Simulation summary

amorphous multicomponent oxide with In, Ga and Zn cations in a mole ratio of 3:2:1, In atom (neighbours O at 2.11, 2.14, 2.15, 2.16 and 2.18 Å; nearest metal Zn at 3.08 Å; 2.1 Å from the defect) at an O vacancy (charge +1; the missing O was bonded to 2 In and 1 Ga; nearest metals In at 1.8 Å, In at 2.1 Å, Ga at 2.3 Å, In at 3.0 Å and Ga at 3.4 Å) by LAK on r2SCAN geometries (remark: a learned potential made the glass; it may ionize in a larger cell; this form is never the stable one in HSE06) -> net s spin on the atom (in its PAW sphere) 0.006 electrons, net p spin on the atom (in its PAW sphere) 0.008 electrons, net d spin on the atom (in its PAW sphere) 0.007 electrons
a-InGaZnO4 (cooling rate 3 K/ps), In atom (neighbours O at 2.13, 2.16, 2.18, 2.18 and 2.22 Å; nearest metal Ga at 3.10 Å; 2.36 Å from the defect) at an O vacancy (charge +1; the missing O was bonded to 3 In; nearest metals In at 1.8 Å, In at 2.3 Å, In at 2.4 Å, Ga at 2.9 Å and Ga at 3.5 Å) by r2SCAN (remark: a learned potential made the glass; it may ionize in a larger cell; this form is never the stable one in HSE06) -> net s spin on the atom (in its PAW sphere) 0.008 electrons, net p spin on the atom (in its PAW sphere) 0.004 electrons, net d spin on the atom (in its PAW sphere) 0.002 electrons
Ga2O3 with an amorphous structure, O atom (neighbours Ga at 1.85 Å (which has 3 O), Ga at 1.87 Å (5 O), Ga at 1.95 Å (5 O); 3.43 Å from the defect) at an O vacancy holding one H (charge 0; as H on metal; the missing O was bonded to 3 Ga; nearest metals Ga at 1.8 Å, Ga at 2.2 Å, Ga at 2.2 Å, Ga at 3.0 Å and Ga at 3.2 Å) by r2SCAN (remark: a learned potential made the glass; this form is never the stable one in HSE06) -> net s spin on the atom (in its PAW sphere) 0.005 electrons, net p spin on the atom (in its PAW sphere) 0.035 electrons
amorphous Ga-Zn-O with Ga:Zn = 1:5, Zn atom (neighbours O at 1.85, 1.93 and 1.96 Å; nearest metal Ga at 2.73 Å; 2.16 Å from the defect) at an O vacancy (charge +1; the missing O was bonded to 4 Zn; nearest metals Zn at 1.8 Å, Zn at 2.0 Å, Zn at 2.2 Å, Zn at 2.7 Å and Zn at 3.6 Å) by LAK on r2SCAN geometries (remark: a learned potential made the glass; this form is never the stable one in HSE06) -> net s spin on the atom (in its PAW sphere) 0.001 electrons, net p spin on the atom (in its PAW sphere) 0.008 electrons, net d spin on the atom (in its PAW sphere) 0.009 electrons
amorphous multicomponent oxide with In, Ga and Zn cations in a mole ratio of 1:3:6, Ga atom (neighbours O at 1.85, 1.91 and 1.92 Å; nearest metal Ga at 3.11 Å; 1.71 Å from the defect) with the most spin in its sphere at an O vacancy (charge +1; the missing O was bonded to 1 In, 2 Ga and 1 Zn; nearest metals Ga at 1.7 Å, Zn at 2.2 Å, In at 2.6 Å, Ga at 2.8 Å and Ga at 3.1 Å) by HSE06 on r2SCAN geometries (remark: a learned potential made the glass; this form is never the stable one in HSE06) -> net s spin on the atom (in its PAW sphere) 0.122 electrons, net p spin on the atom (in its PAW sphere) 0.095 electrons, net d spin on the atom (in its PAW sphere) 0.008 electrons
amorphous Ga-Zn oxide (Ga:Zn = 5:1), Ga atom (neighbours O at 1.81, 1.84 and 1.86 Å; nearest metal Ga at 2.73 Å; 1.86 Å from the defect) with the most spin in its sphere at an O vacancy holding one H (charge 0; as H on metal; the missing O was bonded to 2 Ga and 1 Zn; nearest metals Ga at 1.8 Å, Ga at 2.0 Å, Zn at 2.4 Å, Ga at 3.1 Å and Ga at 3.1 Å) by LAK on r2SCAN geometries (remark: a learned potential made the glass; this form is never the stable one in HSE06) -> net s spin on the atom (in its PAW sphere) 0.052 electrons, net p spin on the atom (in its PAW sphere) 0.090 electrons, net d spin on the atom (in its PAW sphere) 0.017 electrons
amorphous In-Ga-O with In:Ga = 1:1, O atom (neighbours Ga at 1.87 Å (which has 4 O), Ga at 1.92 Å (4 O), In at 2.32 Å (6 O); 1.72 Å from the defect) at an O vacancy (charge +1; the missing O was bonded to 3 Ga; nearest metals Ga at 1.8 Å, Ga at 2.0 Å, Ga at 2.5 Å, In at 3.4 Å and Ga at 3.9 Å) by LAK on r2SCAN geometries (remark: a learned potential made the glass; it may ionize in a larger cell; this form is never the stable one in HSE06) -> net s spin on the atom (in its PAW sphere) 0.011 electrons, net p spin on the atom (in its PAW sphere) 0.050 electrons
amorphous In-Ga-Zn oxide (In:Ga:Zn = 1:1:4), O atom (neighbours Zn at 2.02 Å (which has 3 O), In at 2.05 Å (4 O), In at 2.07 Å (5 O); 2.37 Å from the defect) at an O vacancy holding two H (charge +1; as two H on metals; the missing O was bonded to 1 In and 3 Zn; nearest metals Zn at 1.8 Å, Zn at 1.9 Å, Zn at 2.1 Å, In at 2.6 Å and Ga at 3.2 Å) by LAK on r2SCAN geometries (remark: a learned potential made the glass; this form is never the stable one in HSE06) -> net s spin on the atom (in its PAW sphere) 0.006 electrons, net p spin on the atom (in its PAW sphere) 0.091 electrons
amorphous In-Ga-O with In:Ga = 1:5, In atom (neighbours O at 2.11, 2.16, 2.18, 2.20, 2.33 and 2.40 Å; nearest metal Ga at 3.17 Å; 6.76 Å from the defect) at an O vacancy holding one H (charge 0; as H on metal; the missing O was bonded to 3 Ga; nearest metals Ga at 1.8 Å, Ga at 2.1 Å, Ga at 2.3 Å, Ga at 3.2 Å and Ga at 3.3 Å) by r2SCAN (remark: a learned potential made the glass; it may ionize in a larger cell; this form is never the stable one in HSE06) -> net s spin on the atom (in its PAW sphere) 0.001 electrons, net p spin on the atom (in its PAW sphere) 0.000 electrons, net d spin on the atom (in its PAW sphere) 0.000 electrons
amorphous multicomponent oxide with In, Ga and Zn cations in a mole ratio of 1:3:2, Ga atom (neighbours O at 1.83, 1.90 and 1.90 Å; nearest metal Ga at 2.99 Å; 1.69 Å from the defect) with the most spin in its sphere at an O vacancy (charge +1; the missing O was bonded to 3 Ga; nearest metals Ga at 1.7 Å, Ga at 1.7 Å, Zn at 3.1 Å, Ga at 3.3 Å and Zn at 3.3 Å) by HSE06 on r2SCAN geometries (remark: a learned potential made the glass; this form is never the stable one in HSE06) -> net s spin on the atom (in its PAW sphere) 0.104 electrons, net p spin on the atom (in its PAW sphere) 0.107 electrons, net d spin on the atom (in its PAW sphere) 0.010 electrons
amorphous In-Zn oxide (In:Zn = 2:1), In atom (neighbours O at 2.07, 2.13, 2.20 and 2.41 Å; nearest metal In at 3.06 Å; 1.82 Å from the defect) with the most spin in its sphere at an O vacancy (charge +1; the missing O was bonded to 3 In and 1 Zn; nearest metals In at 1.8 Å, In at 2.2 Å, Zn at 2.2 Å, In at 2.8 Å and In at 3.6 Å) by HSE06 on r2SCAN geometries (remark: a learned potential made the glass; it may ionize in a larger cell; this form is never the stable one in HSE06) -> net s spin on the atom (in its PAW sphere) 0.139 electrons, net p spin on the atom (in its PAW sphere) 0.060 electrons, net d spin on the atom (in its PAW sphere) 0.007 electrons
amorphous multicomponent oxide with In, Ga and Zn cations in a mole ratio of 1:1:2, In atom (neighbours O at 2.14, 2.16, 2.18, 2.21, 2.22 and 2.44 Å; nearest metal In at 3.20 Å; 5.08 Å from the defect) at an O vacancy (charge +1; the missing O was bonded to 2 In and 2 Zn; nearest metals Zn at 1.7 Å, In at 2.3 Å, In at 2.8 Å, Zn at 3.1 Å and Ga at 3.1 Å) by LAK on r2SCAN geometries (remark: a learned potential made the glass; it may ionize in a larger cell; this form is never the stable one in HSE06) -> net s spin on the atom (in its PAW sphere) 0.003 electrons, net p spin on the atom (in its PAW sphere) 0.000 electrons, net d spin on the atom (in its PAW sphere) 0.000 electrons